Computed values

| Formula | Space group | Theory | Result |
|---|---|---|---|
| barium telluride | P6_3/mmc | r2SCAN+rVV10 | electrons per atom (filled shells, Ba 5p) 6.0; band centre from the valence band top (filled shells, Ba 5p) -13.02 eV; electrons per atom (filled shells, Te 5s) 1.9; band centre from the valence band top (filled shells, Te 5s) -9.66 eV; electrons per atom (filled shells, Te 5p) 5.4; band centre from the valence band top (filled shells, Te 5p) -1.35 eV |
| GaNb3O9 | Pmc21 | DFT-r2SCAN | electrons per atom (filled shells, Ga 4s) 0.5; band centre from the valence band top (filled shells, Ga 4s) -5.65 eV; electrons per atom (filled shells, Ga 4p) 0.7; band centre from the valence band top (filled shells, Ga 4p) -3.65 eV; electrons per atom (filled shells, Nb 4d) 2.5; band centre from the valence band top (filled shells, Nb 4d) -3.43 eV |
| MoMn2GeN | P4/mbm | DFT-r2SCAN | electrons per atom (filled shells, Mo 4d) 5.2; band centre from the Fermi level (filled shells, Mo 4d) -3.03 eV; electrons per atom (filled shells, Mn 3d) 5.6; band centre from the Fermi level (filled shells, Mn 3d) -2.92 eV; electrons per atom (filled shells, Ge 4s) 1.4; band centre from the Fermi level (filled shells, Ge 4s) -10.03 eV |
| AgCd2TeO6 | P1 | DFT-r2SCAN | electrons per atom (filled shells, Ag 4d) 9.4; band centre from the valence band top (filled shells, Ag 4d) -2.99 eV; electrons per atom (filled shells, Cd 4d) 9.9; band centre from the valence band top (filled shells, Cd 4d) -6.80 eV; electrons per atom (filled shells, Te 5s) 0.7; band centre from the valence band top (filled shells, Te 5s) -9.96 eV |
| Sr6AuZn2 | C2/m | DFT-r2SCAN | electrons per atom (filled shells, Au 5d) 9.9; band centre from the Fermi level (filled shells, Au 5d) -4.55 eV; electrons per atom (filled shells, Zn 3d) 10; band centre from the Fermi level (filled shells, Zn 3d) -7.29 eV |
| Ca2ZrPd9 | P4/mmm | DFT-r2SCAN | electrons per atom (filled shells, Zr 4d) 2.7; band centre from the Fermi level (filled shells, Zr 4d) -3.14 eV; electrons per atom (filled shells, Pd 4d) 9.4; band centre from the Fermi level (filled shells, Pd 4d) -2.49 eV |
| Ca3Rh6Si5 | Pmmn | DFT-r2SCAN | electrons per atom (filled shells, Rh 4d) 8.5; band centre from the Fermi level (filled shells, Rh 4d) -3.04 eV; electrons per atom (filled shells, Si 3p) 2.9; band centre from the Fermi level (filled shells, Si 3p) -3.55 eV |
| YCu2In | P6_3/mmc | DFT-r2SCAN | electrons per atom (filled shells, In 5p) 2.6; band centre from the Fermi level (filled shells, In 5p) -2.51 eV |
| Zr3Co2Ge4 | C2/m | DFT-r2SCAN | electrons per atom (filled shells, Ge 4p) 3.0; band centre from the Fermi level (filled shells, Ge 4p) -3.92 eV |
| BaSrIrGe | R3m | r2SCAN+rVV10 | electrons per atom (filled shells, Ge 4p) 3.3; band centre from the Fermi level (filled shells, Ge 4p) -3.02 eV |
| BaPtAs2 | P2/m | r2SCAN+rVV10 | electrons per atom (filled shells, As 4p) 3.8; band centre from the Fermi level (filled shells, As 4p) -3.56 eV |
| full-Heusler YPd2Pb | - | DFT-r2SCAN | electrons per atom (filled shells, Y 4d) 2.0; band centre from the Fermi level (filled shells, Y 4d) -2.76 eV; electrons per atom (filled shells, Pd 4d) 9.4; band centre from the Fermi level (filled shells, Pd 4d) -3.08 eV; electrons per atom (filled shells, Pb 6s) 1.5; band centre from the Fermi level (filled shells, Pb 6s) -9.12 eV |